Computed values

Nb6Co11B5 in C2/m by GGA-PBE → maximum site-projected spin moment 1.270 μB